DFT results

RPBE//r2SCAN+rVV10 run on fluorinated (-111) facet of m-ZrO2 carrying 18.0 F per square nanometre, reaction Zr* + 4 F* + CH3SH(g) → Zr vacancy + ZrF3(SCH3)(g) + HF(g) at a top Zr atom (originally bonded to 6 F; already out on the surface, 6.4 Å from its lattice site), surface: rebuilt, cell area: 1.33 nm² (remark: r2SCAN+rVV10 missed its lab check on which materials etch; the surface has many rebuilt forms, and lower ones may exist; the surface is metastable, as it has a lower form) finished: overall reaction energy per atom removed = 1.92 eV
HSE06-D3(BJ)//r2SCAN+rVV10 run on GaF3(01-12) (5-fold-coordinated site), reaction Ga* + 3 F* + 2 Hacnac(g) → Ga vacancy + GaF(acnac)2(g) + 2 HF(g) (acnac = 4-iminopent-2-en-2-olate) at a top Ga atom (originally bonded to 5 F), surface area of 2.01 nm² per cell (remark: r2SCAN+rVV10 missed its lab check on which materials etch) finished: overall reaction energy per atom removed = 3.05 eV
ωB97M-V//r2SCAN+rVV10 run on SnF4 (001) surface, reaction Sn* + 4 F* + 3 Ga(NMe2)3(g) → Sn vacancy + SnF(NMe2)3(g) + 3 GaF(NMe2)2(g) at a top Sn atom (originally bonded to 6 F), surface area of 1.65 nm² per cell (remark: r2SCAN+rVV10 missed its lab check on which materials etch) finished: overall reaction energy per atom removed = 3.59 eV
HSE06-D3(BJ)//r2SCAN+rVV10 run on β-ZrF4(-111), reaction Zr* + 4 F* + 4 CH3OH(g) → Zr vacancy + Zr(OCH3)4(g) + 4 HF(g) at a top Zr atom (originally bonded to 6 F), 1.80 nm² cell (remark: r2SCAN+rVV10 missed its lab check on which materials etch) finished: overall reaction energy per atom removed = 4.15 eV